## GaSiO3 (P-31m), wavelength: 150
HSE06 with independent particles results
absorption coefficient α at λ = 150 nm from the HSE06 band structure: 53.38 per μm
ε∞ (HSE06-IPA): 3.07
Abbe value based on the HSE06 electronic structure: 47.2